{"compound": "vacancy-ordered double perovskite rubidium chloroplatinate", "system": "Se-on-Cl substitution, with 4.17% selenium", "method": "PBEsol0", "computed gap between the highest occupied and lowest unoccupied levels [eV]": 2.048, "total spin moment per cell [Bohr magnetons]": 1, "largest single-site spin moment (m_max) [Bohr magnetons]": 0.536}